Compound	Space group	System	measured	Theory	Calculated band gap [eV]
HgPdO2	#14	-	-	GGA-PBE	0.9
Si5GeP8	#9	-	-	r²SCAN	0.8
hafnium titanate	#7	ε_[010] = +1.2%, uniaxial	HfTiO4 (orthorhombic, Pbcn): optical gap 3.42 eV (film, annealed, indirect allowed transition, XPS Hf:Ti 0.38:0.62, optical absorption)	GGA-PBEsol	2.8
Li2AuSn	F-43m	+2.4% biaxial strain in the (111) plane, other dimensions held	-	r²SCAN	0.0